DFT results

Formula & System & Method & Remark & Isotropic hyperfine interaction with the indium-115 nucleus [MHz] & Principal value of A(¹¹⁵In) with the smallest magnitude [MHz] & Intermediate-magnitude principal value of the ¹¹⁵In hyperfine tensor [MHz] & Strongest principal hyperfine coupling to the indium-115 nucleus [MHz] \\
\hline
amorphous InGaZnO4 of low density (5.53 g/cm³) & In atom (neighbours O at 2.08, 2.15, 2.25 and 2.30 Å; nearest metal Zn at 2.91 Å; 3.59 Å from the defect) with the most spin in its sphere at an O vacancy holding one H (charge 0; as H on metal; the missing O was bonded to 2 In and 1 Ga; nearest metals Ga at 1.7 Å, In at 2.6 Å, Ga at 2.9 Å, Zn at 3.2 Å and Ga at 3.5 Å) & r2SCAN & not checked against measurements; a learned potential made the glass; it may ionize in a larger cell; this method's Ga and In couplings were 30 to 70% too small in two measured radicals; the isotropic part lacks core polarization; this form is never the stable one in HSE06 & 4630 & 4581 & 4584 & 4725 \\